r²SCAN predicts that CaSnSb2S6 (C2/c) has a net magnetization of 0.00 μ_B/atom. r²SCAN gives pyrochlore Bi2Zr2O7 an incompressibility of 166 GPa. HSE06 predicts that HfTa2SiB2O12 (No. 109) has a V/N of 9.5 Å³/atom. r²SCAN+rVV10 predicts that 1T-CrSe2 has a V/N of 20.3 Å³/atom. r²SCAN+rVV10 predicts that Bi4Te5 (No. 160) has a density of 7.73 g/cm³, a decomposition energy ΔEd (compound minus competing phases) of 9 meV/atom and an atomisation energy per atom of 2.76 eV/atom. r²SCAN predicts that Fe2Al5Ge3 (No. 1) has a highest magnetic moment on any atom of 1.67 μB, a saturation magnetisation μ_0M_s of 0.00 T, an absolute value of the spin polarization at EF of 0.00 % and an energy of the lowest non-ferromagnetic order relative to the ferromagnetic state of -28.8 meV per magnetic atom. r²SCAN predicts that Fe2GaGe (No. 123) has a ΔHf of 0.11 eV/atom. r²SCAN+rVV10 predicts that Cu6InP3 (No. 44) has a V/N of 14.4 Å³/atom. r²SCAN gives YScF6 (Fm-3m) an incompressibility of 87 GPa. r²SCAN predicts that NdMnN2 (No. 122) (remark: 4f moments left out) has a highest magnetic moment on any atom of 2.85 μB, a saturation magnetisation μ_0M_s of 0.00 T, an absolute value of the spin polarization at EF of 0.00 % and an energy of the lowest non-ferromagnetic order relative to the ferromagnetic state of -161.5 meV per magnetic atom. r²SCAN predicts that Mn3Ir2Al (No. 227) has a V/N of 15.4 Å³/atom. r²SCAN predicts that Y2AgGa (No. 11) has a V/N of 24.4 Å³/atom.